Calculated properties

## bare InAs(001)-β2(2×4), reaction InCH3(g) → InCH3* (adsorption of a growth species), 2.96 nm² cell
RPBE//r2SCAN+rVV10 results
remark: not checked against measurements
adsorption energy (negative if bound): -1.01 eV

## one Cl2 molecule on free-standing monolayer h-BN with a 13-atom hole (the three rings about one B) whose 9 rim atoms each carry one H
HSE06-D3(BJ) on r2SCAN+rVV10 geometries results
remark: r2SCAN+rVV10 missed its lab check on the few such cases measured
adsorption energy (in its physisorption well, negative if bound): -0.330 eV

## atomic phosphorus on the (111) surface of ferromagnetic nickel, 2.1 P atoms/nm², most stable site
RPBE on rescaled rev-vdW-DF2 geometries results
remark: the same calculation in rev-vdW-DF2 missed its lab check on pure metals
adsorption energy (P taken from gaseous PH3 minus 3/2 H2, negative if exothermic): -1.19 eV